First-principles data

We ran rev-vdW-DF2 on trigonal HfPt2SSe5 (#156) and found that its volume is 21.9 Å³ per atom. We ran MACE-MPA-0 (machine-learned potential) on trigonal Ba5O15Sb3Ta (#156) and found that its volume is 15.1 Å³ per atom.